First-principles data

compound & case & theory & remark & result \\
\hline
amorphous gallium-zinc oxide (2:1 Ga:Zn) & Ga atom (bonded to 4 O; 3.37 Å from the defect) at interstitial H (charge +1; as a hydroxyl; nearest metals Ga at 2.4 Å, Ga at 2.6 Å, Zn at 2.6 Å, Ga at 2.6 Å and Zn at 3.2 Å) & LAK on r2SCAN geometries & such values missed their lab check; a learned potential made the glass & ⁷¹Ga NMR quadrupolar coupling parameter C_Q -18.1 MHz \\
Si(100)-(2×1), with one H on each dimer atom & Ni atom (in C8H18N2Ni; bonded to H and 2 N, and to 2 Si of the surface) of the adsorbed product of the step Si-H* + Ni(iPr-amd)2 → Si-Ni(iPr-amd)* + HiPr-amd (iPr-amd = N,N'-diisopropylacetamidinato), coverage 0.85 per nm² & PBEsol ΔSCF on r2SCAN+rVV10 geometries & not checked against measurements; the product may have lower forms; less sure for a transition metal in a compound & Ni 2p3/2 binding energy shift relative to Ni bonded to 4 C in gas-phase Ni(CO)4 -4.16 eV \\
amorphous Ru37Ta37N26 with one Ru atom replaced by Nb & unweighted average over sites & r²SCAN & a learned potential made the glass & Bader partial charge of niobium 1.03 e; Bader region volume of the Nb atom 13.9 Å3; magnetic moment on Nb 0 μB; d_min(Nb–X), X = any neighbouring atom 2.30 Å \\
HCHO(ads) → HCO(ads) + H(ads) on Al/Cu-terminated η2-CuAl(001) in the b < c < a axis setting & - & harmonic transition-state theory on r2SCAN+rVV10//rev-vdW-DF2 & the same calculation in rev-vdW-DF2 missed its lab check on barriers & log10 of the forward rate constant in s⁻¹ at 200 °C 4.9; log10 of the forward rate constant in s⁻¹ at 300 °C 6.3; log10 of the forward rate constant in s⁻¹ at 400 °C 7.3; log₁₀(k_−1/s⁻¹), reverse step, per site with θ = 1 for each reacting adsorbate, T = 300 °C 11.4; log10 of the reaction probability per gas-surface collision at 300 °C 0.0 \\
cyclo[CH(O)CHCHCHCHCH]* → C6H6* + O* on W(110) & - & harmonic transition-state theory on rev-vdW-DF2 & this method missed its lab check on barriers & log10 of the forward rate constant in s⁻¹ at 200 °C 11.4; log10 of the forward rate constant in s⁻¹ at 300 °C 11.8; log10 of the forward rate constant in s⁻¹ at 400 °C 12.0; log₁₀(k_−1/s⁻¹), reverse step, per site with θ = 1 for each reacting adsorbate, T = 300 °C -5.4 \\
surface reaction SiHCl3* → SiCl3* + H* on CsCl-type RuSi (110), Ru/Si-terminated, carrying 14.4 Si per nm² beforehand & 0.97 nm² surface supercell & rev-vdW-DF2 & not checked against measurements; the surface itself rearranges & ΔE_rxn (species adsorbed separately) -0.53 eV \\
amorphous form of Ga2O3 & O atom (bonded to 3 Ga; 3.14 Å from the defect) at an O vacancy (charge +2; the missing O was bonded to 3 Ga; nearest metals Ga at 1.9 Å, Ga at 2.4 Å, Ga at 2.7 Å, Ga at 3.0 Å and Ga at 3.2 Å) & LAK on r2SCAN geometries & such values missed their lab check; a learned potential made the glass & ¹⁷O C_Q 5.44 MHz \\
single germanium adatom supported on monolayer PtS2 in the 1T phase & - & r2SCAN+rVV10 & - & shortest interatomic distance to S at the equilibrium adsorption site (lowest in energy) 2.35 Å; height above the topmost atom of the clean surface at the most stable adsorption site 1.63 Å; Bader charge at the most stable site 0.68 e; abs(m_s) of the adatom from Hirshfeld partitioning, lowest-energy adsorption site 0.00 μB \\
the Si vacancy on Si/W-terminated C11b WSi2(110) & ideal cut & r2SCAN + transition-state theory with r2SCAN vibrations & this method missed its lab check on pure metals' adatoms; this ideal face wouldn't be stable in equilibrium & log10[D_d (cm²/s)] across [-110] at T = 300 °C -8.4 \\
non-crystalline In–Ga–Zn oxide with [In]:[Ga]:[Zn] = 4:2:3 & In atom (bonded to 5 O; 3.99 Å from the defect) (the lower in shift of 2 such) at an O vacancy with one H 2.2 Å away (charge -1; as H on metal; the missing O was bonded to 1 In, 1 Ga and 2 Zn; the metals nearest to the vacant site are Zn at 1.4 Å, Ga at 1.5 Å, Zn at 2.0 Å, In at 2.4 Å and Zn at 3.4 Å) & r²SCAN & not checked against measurements; a learned potential made the glass; it may ionize in a larger cell; metals trap two of the electrons, and in HSE06 such forms are almost never as stable as charge +1; without the cell's charged background, about 0.2 eV higher per unit of positive charge; with the core hole its sign may differ & initial-state ΔBE(In 1s) vs. the In mean in the defect-free film -0.32 eV; In 1s BE shift (initial state only, same atom, defective minus pristine) -0.20 eV \\
amorphous La2Si2O7 network & reaction Si-O + H2 → Si-H + H-O of one molecule with one Si-O bond, at one typical 1.63 Å bond of the attacked SiO4 unit, leaving O shared by 1 Si and 2 La, its other bonds at 103° and 134° to this one & PBE0-D3(BJ) on r2SCAN+rVV10 geometries & the same calculation in r2SCAN+rVV10 missed its lab check on reaction energies; a learned potential made the glass; other bonds change too; the search is unsure in glasses with a metal & energy change on reaction, starting from the free gas and the gas-free glass (negative when favoured) 1.98 eV \\
the gas-phase reaction [Sc(OMe)3]2 → 2 Sc(OMe)3 & - & ωB97M-V//PBE0-D3(BJ) & not checked against measurements; unsure, as CCSD(T) disagrees & ΔG (700 K, 1 bar) 114 kJ/mol \\
alpha-cristobalite SiO2 (101) surface carrying 4.9 × 10¹⁴ single silanols/cm² & band of the scissor of CH2 bonded to C and Zn (one mode per cell) at the reacting site after the step O-SiMe3* + ZnEt2 → O-ZnEt* + SiMe3Et (earlier: SiMe3(NMe2) binds at O-H and loses NMe2 as HNMe2), 1.6 nm² supercell & rev-vdW-DF2 & such values missed their lab check in r2SCAN+rVV10; the product may have lower forms & band position (harmonic approximation) 1418 cm-1 \\
amorphous Ta2O5 & reaction Ta-O + H2S → Ta-SH + H-O of one molecule with one Ta-O bond, at one 1.84 Å bond picked for a low transition state, with the attacked Ta bonded to 6 O, and the leaving O to 2 Ta at an angle of 141° to the bond & r2SCAN on r2SCAN+rVV10 geometries & barely checked against measurements; a learned potential made the glass; other bonds change too; probably about 0.2 eV too low, to judge by coupled cluster on molecules; the search is unsure in glasses with a metal; includes the molecule's move from another atom, where it may react more easily; the attacked bond doesn't fully break; a higher saddle may lie on the way & barrier height from the molecule's lowest-energy configuration adjacent to the bond 0.76 eV \\
Si2Cl6* → SiCl2SiCl3* + Cl* on Si-terminated C54-TiSi2(111) with preadsorbed CH3 at 8.8 nm⁻² & 1.36 nm² surface supercell & rev-vdW-DF2 & this method missed its lab check on clean surfaces' barriers; the surface itself rearranges; may include a further rebuilding of the surface; the barrier may be too low, as DFT didn't follow the whole path & forward activation barrier from the adsorbed reactant 1.47 eV; TS energy vs. gas-phase reactant 1.04 eV \\
zircon-type ZrSiO4 & complex formed by a substitutional phosphorus impurity at the silicon site and a substitutional fluorine impurity at the oxygen site (P(Si)–F(O)), charge -1, spin 1/2, about C1 symmetry, nucleus: P with 3 O at 1.62 to 1.65 Å, part of the defect, 3.06 Å from the atom with the most spin & HSE06 & this charge is never the stable one; the isotropic part lacks core polarization & ³¹P isotropic hyperfine interaction a_iso 265 MHz; axial hyperfine parameter b of phosphorus-31 (with A∥ = a + 2b) 11.1 MHz \\